Calculated properties

compound, symmetry, system, functional, result
cubic CaPRh(001) surface, "P2₁3, No. 198", film thickness 9.2 Å, r2SCAN, density of states within about 0.2 eV of the Fermi energy 0.540 states/eV per atom
orthorhombic In₂O₈SnTe, "Cmmm, No. 65", -, r2SCAN, a 6.654 Å; length of lattice vector b 6.954 Å; cell parameter along the c axis 6.426 Å; mass density 6.746 g/cc; mean NN distance 1.973 Å; shortest interatomic distance d_min 1.915 Å
Ti4Ru5Sn, P4/mmm, "(101) surface, 9.0 Å film", LDA, density of states within about 0.2 eV of the Fermi energy 0.511 states/eV per atom
tetragonal BFe₂SiY, "I4mm, No. 107", -, HSE12s, density of states within about 0.4 eV of the Fermi energy 0.379 states/eV per atom; spin polarisation near the Fermi level -31.52 %; maximum atom-resolved spin moment 3.305 μ_B